crystal  space group  functional  remark  computed optical gap by G0W0 and the Bethe-Salpeter equation [eV]  measured
15R-SiC  R3m  G0W0 with the Wannier-Mott model (from r2SCAN)  estimated for the indirect exciton, with the direct one at 4.55 eV, and with the binding by the Wannier-Mott model  3.12  band gap = 3.0 eV (15R, indirect)
InAl<sub>2</sub>As<sub>3</sub>  Cc, No. 9  G0W0 with the Wannier-Mott model (from r2SCAN)  with the binding by the Wannier-Mott model  2.24  -